Computed values

DFT (r2SCAN) run on WFeB4 (space group P-6m2) finished: Poisson ratio = 0.14
DFT (r2SCAN) run on Sr3Pd2Ga9 (space group Immm) finished: Poisson ratio = 0.19, hydrostatic bulk modulus = 46.9 GPa, universal anisotropy index = 0.76